* amorphous SiO2 after drying, with 1.4 free OH/nm² and exposed, strained Si centers, surface O atom (bonded to Si, and to Hf of the adsorbate; 0.2 Å below the adsorbate-free surface's top heavy atom) beside the adsorbed product of the step O-H* + HfCl4 → O-HfCl3* + HCl, areal coverage of 0.69 per square nanometer: r2SCAN ΔSCF on r2SCAN+rVV10 geometries (remark: its lab check passed, but had no case like this; one small patch, and a learned potential made the glass; the surface is metastable, as it has a lower form; the product may have lower forms) O 1s XPS binding energy referred to the vacuum level of the surface before adsorption and calibrated to a single measured peak 537.65 eV, O 1s CLS relative to the substrate component -0.52 eV, initial-state component of the O 1s binding energy shift with respect to the substrate line 0.07 eV, final-state component of the O 1s CLS (referenced to the substrate line) -0.59 eV